Computed values

La3GeTe2 (Fddd), (010) surface
functional: r2SCAN+rVV10
E_vac − E_F: 3.04 eV